With r²SCAN, we obtain for interstitially dissolved B at the [1-10] symmetric tilt Σ3 (111) grain boundary in CsCl-type RhAl (0.61 nm² per solute atom) (remark: not checked against measurements) a ΔE$_{seg}$ for the preferred segregation site, vs an interstitial site in bulk RhAl (<0 = bound) of -3.38 eV.